Simulation summary

ordered Zr₀.₇₅Ti₀.₂₅C [C2/m], (31-1) slab
functional: r²SCAN
surface energy: 1.67 J/m^2